Calculated properties

Formula & Symmetry & Theory & Largest principal effective mass of holes [m_0] & Energy separation between the highest and second-highest valence bands at the VBM k-point [eV] & Minimum energy separation to the next conduction band for states near the CBM [eV] & Minimum splitting between the top two valence bands near the VBM [eV] \\
\hline
MoRe2Se4 & P-1 & r2SCAN+rVV10 & 1.56 & 0.19 & 0.17 & 0.01 \\